Within PBEsol, PtNi$_2$Si [I4/mcm] is found to have a product of λ and the phonons' mean square energy of 41 meV² and a logarithmic mean energy of the phonons that couple of 17.5 meV.
Within PBEsol, HfSb [P2$_1$3] is found to have a product of λ and the phonons' mean square energy of 61 meV² and a logarithmic mean energy of the phonons that couple of 13.2 meV.
Within PBEsol, GaPd$_5$I$_2$ [I4/mmm] is found to have a product of λ and the phonons' mean square energy of 27 meV² and a logarithmic mean energy of the phonons that couple of 7.8 meV.
Within PBEsol, MgZn2-type Au$_2$K is found to have a product of λ and the phonons' mean square energy of 23 meV² and a logarithmic mean energy of the phonons that couple of 7.7 meV.
Within PBEsol, BaAu [Pnma] is found to have a product of λ and the phonons' mean square energy of 21 meV² and a logarithmic mean energy of the phonons that couple of 6.8 meV.
D022 Ga$_3$Nb was studied in PBEsol, where its product of λ and the phonons' mean square energy equals 55 meV² and its logarithmic mean energy of the phonons that couple equals 18.7 meV.
Within PBEsol, CdAg$_2$ [Cmcm] is found to have a product of λ and the phonons' mean square energy of 31 meV² and a logarithmic mean energy of the phonons that couple of 10.2 meV.
Au$_2$Pd [C2/m] was studied in r2SCAN, where its product of λ and the phonons' mean square energy equals 17 meV² and its logarithmic mean energy of the phonons that couple in r2SCAN equals 9.7 meV.
Within PBEsol, In$_2$Li$_3$ [R-3m] is found to have a product of λ and the phonons' mean square energy of 153 meV² and a logarithmic mean energy of the phonons that couple of 13.9 meV.
Within PBEsol, tetragonal WSi$_2$ [I4/mmm] is found to have a product of λ and the phonons' mean square energy of 82 meV² and a logarithmic mean energy of the phonons that couple of 23.7 meV.
Within PBEsol, YbIn3 [Pm-3m] is found to have a product of λ and the phonons' mean square energy of 27 meV² and a logarithmic mean energy of the phonons that couple of 9.9 meV.
AuPtBa$_2$ [Amm2] was studied in PBEsol, where its product of λ and the phonons' mean square energy equals 20 meV² and its logarithmic mean energy of the phonons that couple equals 7.3 meV.